amorphous SiO2 slab bearing 4.1 OH per square nanometer of surface, band of the rock of CH2 bonded to C and N (mixed with the rock of CH3 bonded to C; the lower in wavenumber of 2 such; 3 modes per cell) at the reacting site before the step O-H* + O-Hf(NEtMe)3* → (O)2Hf(NEtMe)2* + HNEtMe (earlier: Hf(NEtMe)4 binds at O-H and loses NEtMe as HNEtMe), supercell cross-section 1.5 nm² by rev-vdW-DF2 (remark: not checked against measurements; one small patch, and a learned potential made the glass) → out-of-plane IR intensity per cell 1.6 km/mol
Si(110) slab with H atoms on the remaining surface sites, band of the Si-H stretch of SiH bonded to three Si (2 modes per cell) at the reacting site after the step SiH3CH3(g) → SiH2CH3* + H* (at two bonded surface atoms (bare Si and bare Si)), supercell cross-section 1.3 nm² by r²SCAN+rVV10 (remark: not checked against measurements; this method's intensities are noisy on Si and Ge, and weak ones by twofold or more; the product may have lower forms) → out-of-plane IR intensity per cell 17 km/mol